DFT results

r2SCAN run on TiNbMoCo (F-43m) finished: cell parameter a = 6.213 Å
PET-OMat-S (machine-learned potential) run on Mg4Al7Ge (C2), middle pair finished: pair interaction energy (negative = attractive) = 0.028 eV
HSE06 run on Sc4IrCuAuIn (P2/m) finished: formation energy per atom = -0.73 eV/atom
r2SCAN+SOC run on Zr5Ge4 (P6_3/mcm), scandium atom occupying a zirconium lattice site (ScZr) (8-fold site), 1 in 20 finished: electronic density of states near the Fermi level (within about 0.4 eV) = 0.532 states/eV per atom
PBEsol run on Cr3GaC (Cmcm), (110) surface, 5.4 Å film (remark: doubtful) finished: avg. NN distance rNN = 1.996 Å, height difference between the highest and lowest nuclei in the film = 4.511 Å, shortest nearest-neighbor distance = 1.831 Å
r2SCAN+D3(BJ) run on Ga2Si2O7 (P21/c), (010) surface, 4.7 Å film finished: surface energy = 1.19 J/m²
PBEsol run on Sc5GeTe5 (100) surface (C2/m), 6.0 Å film finished: electronic density of states near the Fermi level (within about 0.2 eV) = 0.667 states/eV per atom
HSE06 run on SrIr2In9 (P6/mmm), neutral Ir vacancy, 36-atom cell, from the pure elements (remark: doubtful: it includes the strain energy of another functional's geometry) finished: formation enthalpy = 1.64 eV
r2SCAN+D3(BJ) run on Hf4SnSe8Te2 (P3m1) finished: cell parameter a = 3.806 Å, unit-cell parameter c = 31.73 Å
BLYP run on WRu2Al (Fm-3m), (110) surface, 8.6 Å film finished: electronic density of states near the Fermi level (within about 0.2 eV) = 0.665 states/eV per atom
WC run on In3GaAsPSb2 (Amm2) finished: formation energy per atom = -0.11 eV/atom
HSEsol run on MgCd3Zn2S6, (10-10) film, about 12 Å thick ({11-20} on the underlying hexagonal axes) finished: calculated minimum direct energy gap = 3.128 eV
HSE06 run on Zr3Ga3Al (001) surface (C2/m), 12.6 Å film finished: calculated band-gap energy = 0.00 eV
HSE06 run on YPt6Ga (P4/mmm), neutral gallium on the yttrium site (GaY), 32-atom cell, from the pure elements (remark: doubtful: it includes the strain energy of another functional's geometry) finished: formation enthalpy = 2.60 eV
PET-OMat-S (machine-learned potential) run on TiNb2Cu (P4mm), neutral Ti-on-Nb antisite (next to 4 Cu, 8 Nb and 2 Ti), 32-atom cell, from the pure elements finished: formation enthalpy = -0.22 eV
LDA run on Fe3Co2Ni2 (11-20) surface (R3m), 6.2 Å film finished: electronic density of states near the Fermi level (within about 0.2 eV) = 1.161 states/eV per atom, electron spin polarization in an energy window around EF = -74.12 %, maximum local spin moment = 3.045 μ_B